First-principles data

compound; symmetry; case; functional; remark; result
Ta (110)/CaF2 (110) (fluorite structure) interface; -; -; r2SCAN+rVV10; -; spacing 2.39 Å
Sn3Zn3CdHg4PbO16 (110) surface; P2; -; r²SCAN; -; surface energy 0.8 J/m²
Sn3PtO8; P2/m; -; r²SCAN; -; volume 12 Å³ per atom
MgBr2 (0001)/SrO (100); -; -; r2SCAN+rVV10 with HSE06 band edges; -; "valence offset (film less substrate) -3.19 eV; conduction offset (film less substrate) -2.51 eV"
CsCl (110)/orthorhombic BaTiO3 (010); -; -; r2SCAN+rVV10 with HSE06 band edges; -; "valence offset (film less substrate) -0.928 eV; conduction offset (film less substrate) 2.15 eV"
Ge/InxGa1−xAs (x = 0.25) heterojunction (substrate: Ge(110)); -; -; HSE06+SOC; this method failed a lab check: barrier for electrons; electron barrier from the first layer into the second -0.169 eV
film of Ag2F (10-10) on MgBr2 (0001), coincidence cell 2; -; -; r2SCAN+rVV10; -; "shortest distance across 2.94 Å; interface dipole 0.772 eV"
Ruddlesden-Popper SnBa2O4; I4/mmm; partner: Ag(111); r2SCAN+rVV10; -; "work of adhesion to Ag(111) by r2SCAN+rVV10 0.60 J/m²; wetting ratio with Ag(111) by r2SCAN+rVV10 0.26; energy of the interface with Ag(111) by r2SCAN+rVV10 1.28 J/m²"
HfS2/MoxW1−xSe2 (x = 0.25) van der Waals heterostructure; -; -; r2SCAN+rVV10 with HSE06 band edges; this method failed a lab check: barrier for holes; hole barrier from the lower sheet into the upper 1.50 eV
P3221 SiO2(10-11) on I-42d ZnSnAs2(110), fit 2; -; -; r2SCAN+rVV10; -; shortest distance across 1.86 Å
Re (0001)/LiNbO3 (11−20) (lithium niobate structure) interface; -; -; r2SCAN+rVV10; this method failed a lab check: a work of adhesion's change between two substrates; "work of separation 1.65 J/m²; work of adhesion (at most twice the metal's surface energy) 1.65 J/m²; contact angle 119 degrees"
Ta2C (10-10)/AlN (10-10) stack; -; -; r2SCAN+rVV10 with HSE06 band edges; this method failed a lab check: a barrier's change between two metals on one substrate; "electron barrier 2.59 eV; hole barrier 3.06 eV"